Simulation summary

| formula | symmetry | case | theory | result | observed |
|---|---|---|---|---|---|
| Mn5C2 | C2/c | no spin | r²SCAN | density 8.07 g/cm³; cohesive energy 4.23 eV/atom; states at Fermi level 0.981 per eV per atom | Mn5C2 (C2/c): density = 7.36 g/cm³ (X-ray) |
| Au₂BiP₂ | Cmcm | - | r²SCAN | density 10.44 g/cm³; energy above competing phases -6 meV/atom; cohesive energy 3.31 eV/atom; states at Fermi level 0.36 per eV per atom | - |
| rubidium azide | R-3m | - | r²SCAN+rVV10 | density 2.32 g/cm³; cohesive energy 3.99 eV/atom | RbN3 (tetragonal, I4/mcm): density = 2.79 g/cm³ (298 K) |
| SrGaSbO | R3m | - | r²SCAN | density 5.16 g/cm³; cohesive energy 4.16 eV/atom | - |
| lead niobate | P-31m | - | r²SCAN+rVV10 | density 6.33 g/cm³; energy above competing phases 44 meV/atom; cohesive energy 6.36 eV/atom | PbNb2O6 (changbaiite, R3m): density = 6.48 g/cm³ |
| Nb₂Si | I4/mcm | - | GGA-PBE | density 7.21 g/cm³; energy above competing phases 23 meV/atom; cohesive energy 6.77 eV/atom; states at Fermi level 0.67 per eV per atom | - |
| XeICl | P2₁/c | - | r²SCAN+rVV10 | density 3.69 g/cm³; energy above competing phases 36 meV/atom; cohesive energy 1.11 eV/atom | - |
| Li₂Ga₂Te₃S | C2 | - | r²SCAN | density 4.33 g/cm³; energy above competing phases 19 meV/atom; cohesive energy 3.16 eV/atom | - |
| CaCN₃H₃ | P-6 | - | r²SCAN+rVV10 | density 2.07 g/cm³; energy above competing phases 71 meV/atom; cohesive energy 4.55 eV/atom | - |
| KCuAl₂SeS₃ | Ama2 | - | r²SCAN+rVV10 | density 2.90 g/cm³; energy above competing phases 94 meV/atom; cohesive energy 4.17 eV/atom | - |
| LuAuGe | P6₃mc | - | GGA-PBEsol | density 12.65 g/cm³; states at Fermi level 0.14 per eV per atom | - |
| NaSbN₂ | I-42d | - | r²SCAN | density 4.59 g/cm³ | - |
| NaVN₂ | R-3m | - | r²SCAN+rVV10 | density 4.20 g/cm³; cohesive energy 4.71 eV/atom | - |
| SrRhP | P6₃/mmc | - | r²SCAN | density 5.73 g/cm³; energy above competing phases 118 meV/atom; cohesive energy 4.57 eV/atom; states at Fermi level 0.91 per eV per atom | - |
| germanium antimonide | Fm-3m | - | r²SCAN | density 6.72 g/cm³; energy above competing phases 204 meV/atom; cohesive energy 3.01 eV/atom; states at Fermi level 0.44 per eV per atom | - |
| LiTeI | P4₁ | - | r²SCAN+rVV10 | density 4.28 g/cm³; cohesive energy 2.67 eV/atom | - |